B2GP-PLYP-D3(BJ)//ωB97X-D3(BJ) run on Cl⁺ fragment ion production via e⁻ + IrO₂Cl₂ → IrO₂Cl + Cl⁺ + 2e⁻ in the gas phase (remark: not checked against measurements; spin-contaminated) finished: thermochemical threshold at 0 K = 13.79 eV